compound  system  functional  remark  bond length Hf-Cl [Å]  bond length Hf-Al (to the surface) [Å]  height above the adsorbate-free surface's top heavy atom [Å]
bare RuAl(110)  Hf atom (bonded to 4 Cl, and to Al of the surface) of intact adsorbed HfCl4, coverage 1.00 per nm²  r²SCAN+rVV10  at best metastable, as a reacted form is lower  2.46  2.57  2.2